## Mo(acac)3/H2O2 thermal ALD process for Mo on Mo(110), doses: 10 Pa for 2 s then 100 Pa for 10 s, with 5 s purges, acac: acetylacetonate
a mean-field microkinetic model on RPBE//rev-vdW-DF2 (worse than guessing on published processes) results
remark: this model missed its lab check; the precursor already loosens a ligand as it lands; the model has no sink for the precursor's carbon, so any that stays limits growth; saturation is unsure, as dense layers rebuild the surface; self-limited growth
net Mo growth per cycle (400 °C): 0.80 atoms/nm²